According to r²SCAN with HSE06 band edges, a Ni$_{3}$Ir gate on a-SiO$_{2}$ (remark: a learned potential made the glass; doubtful) has a p-type Schottky barrier of 4.707 eV.